DFT results

Calculations on F$_{12}$Li$_2$V$_5$ in C2/m, No. 12 with r2SCAN+rVV10 yield a largest atomic moment of 2.27 μB.

With r2SCAN+rVV10, we obtain for SbSi$_4$ in R$\bar{3}$m, No. 166 a density of 3.35 g/cm³ and a cohesive energy of 4.35 eV/atom.

With r2SCAN, we obtain for ScFeC in P42/mmc a spin polarisation of a current along its best direction of 0.0 %, a largest altermagnetic splitting of 0.00 eV, a mean altermagnetic splitting of 0.000 eV and a lead of the best altermagnetic order over the best other of -96.2 meV per magnetic atom.

With r2SCAN+U fit to orders, we obtain for CoF$_3$He in I4/mcm, No. 140 a magnon bandwidth by the fit to orders of 102 meV, a Curie-Weiss temperature by the fit to orders of -868 K, a magnon speed by the fit to orders of 32.5 km/s and a mean-field Néel temperature by the fit to orders of 773 K.

Calculations on STe$_2$Ti$_2$ in P$\bar{3}$m1, No. 164 with rev-vdW-DF2 yield a net magnetic moment of 0.0 μB per atom.

With r2SCAN, we obtain for TlAl3Te5 in R3m a net magnetic moment of 0.0 μB per atom.

With PBE, we obtain for Li2BeB in F-43m a net magnetic moment of 0.0 μB per atom.

With r2SCAN+U, we obtain for F$_6$Fe$_2$Na in P321, No. 150 a formation energy of -2.7 eV per atom.